Calculated properties

When TlNiAlF6 (P312) is calculated with TPSS, the net magnetization is 0.22 μ_B/atom.